{"compound": "ZrTi3Pd12", "space_group": "P4/mmm", "system": "neutral Pd vacancy (site 3 of 5), 32-atom cell", "method": "r²SCAN", "mean outward shift of the defect site's first shell of neighbours [Å]": -0.045, "largest shift of a host atom [Å]": 0.077}
{"compound": "ZrPd2In (110) surface", "space_group": "P4/mmm", "system": "7.2 Å thick film", "method": "r²SCAN", "density of states within about 0.2 eV of the Fermi level [states/eV per atom]": 0.668}